scandium platinum silicide (ScPtSi) (#62), (101) face by r²SCAN => adsorption energy of O by r2SCAN -1.986 eV